HSE12 predicts that an As2Mn2O7(110) slab (space group C2/m) (10.4 Å thin film) (remark: not the ground state) has a largest spin moment on one atom of 4.639 μB.
MS-PBEl gives D019 WCo3 (space group P63/mmc) a density of states within about 0.4 eV of the Fermi level of 0.594 states/eV per atom, a spin polarisation near the Fermi level of 7.57 % and a largest spin moment on one atom of 0.663 μB.